TASK gives an As vacancy near the Al$_2$O$_3$/In-terminated InAs(001) interface (interface 1, upper (001) surface of InAs, cation-terminated, adjoining Al$_2$O$_3$: site 2.0 Å within InAs, bonded to 4 In) (remark: one site in one model; shallow levels aren't counted; a nearby site is lower; a lower state of another sort isn't counted; includes a wider rearrangement of the stack; the defect moves or rebonds away from this site) a thermodynamically stable charge state for E$_F$ at the InAs valence band maximum of 3 e and a q (E$_F$ at InAs CBM) of 1 e.